Computed values

1. Ca3LaAg2 [Pmc21]: r²SCAN resistivity–mean free path product along the worst axis 36.2 ×10⁻¹⁶ Ω m², transport spin polarization P$_{t}$ -9 %